Calculated properties

ordered Ge0.5Si0.5O2 in C2, -1.5% uniaxial strain along [001]; PBE; maximum first-shell O–neighbour separation r_max 1.749 Å; mean lateral strain ε_lat 0.091 %
PVO4 in Cmmm; PBEsol; maximum first-shell O–neighbour separation r_max 1.753 Å